Calculated properties

compound	system	method	remark	solution energy of La taking up hexagonal La₂O₃ and HF and giving off monoclinic HfO₂ and H₂O [eV per La]	Δ(E_vac,near − E_vac,far) on doping (faces near to and far from the dopants) [eV]
a free-standing (101) film of 6 cation layers cut from tetragonal (P42/nmc) Hf0.5Zr0.5O2	indexed on a 3.6 × 3.6 × 5.2 Å cell, Hf and Zr in alternate planes, bare, doped with 1 La for Hf and 1 F for O per 45 Å² cell, dopants in the second cation layer	r2SCAN+rVV10	not checked against measurements; includes a move of the F to the surface	-1.097	-0.15